| crystal | system | method | remark | result |
|---|---|---|---|---|
| an SnS-type monolayer of SnGeSeTe (Ge and Se above, Sn and Te below) | relaxed from a polar start | r²SCAN+rVV10 | not checked against measurements; another form is lower than the polar one | lattice constant along the armchair (AC) axis 4.794 Å; zigzag lattice parameter a$_{zz}$ 4.116 Å; thickness from atomic positions (z$_{max}$ − z$_{min}$) 2.71 Å; polar metal displacement (armchair direction) 0.508 Å; 2D polarisation P$_∥$ parallel to the layer 394 pC/m; electric potential of the vacuum above relative to the vacuum below -0.367 V |
| SnS-type SnTe monolayer | at +2% strain along the zigzag axis with the other axis held, relaxed from a polar start | r²SCAN+rVV10 | not checked against measurements | lattice constant along the armchair (AC) axis 4.605 Å; zigzag lattice parameter a$_{zz}$ 4.591 Å; thickness from atomic positions (z$_{max}$ − z$_{min}$) 3.01 Å; polar metal displacement (armchair direction) 0.248 Å; 2D polarisation P$_∥$ parallel to the layer 228 pC/m; metal-ion effective charge averaged over its polar off-centering 6.1 e |
| single-layer SnS-type Ge$_2$SSe with upper Ge/S and lower Ge/Se atoms | relaxed from a polar start | LDA | not checked against measurements | lattice constant along the armchair (AC) axis 4.011 Å; zigzag lattice parameter a$_{zz}$ 3.818 Å; thickness from atomic positions (z$_{max}$ − z$_{min}$) 2.48 Å; polar metal displacement (armchair direction) 0.290 Å; 2D polarisation P$_∥$ parallel to the layer 328 pC/m; electric potential of the vacuum above relative to the vacuum below -0.010 V |